Computed values

With VASP (PBE), we obtain for VV⁰ in 3C-SiC with back Sn+Sn at (−0.35, −0.35, +0.5)% strain a D_ZFS of 1554 MHz, an isotropic ¹³C hyperfine coupling constant A_iso at C1 of 73.9 MHz and an anisotropic component b of the hyperfine interaction with ¹³C at C1 of 19.7 MHz.
With our DFT code (PBE, 216 sites), we obtain for NV⁻ in diamond with cap Ge at (−1.75, +0.35, 0)% strain a D_ZFS of 2243 MHz and an isotropic ¹³C hyperfine coupling constant A_iso at C1 of 133 MHz.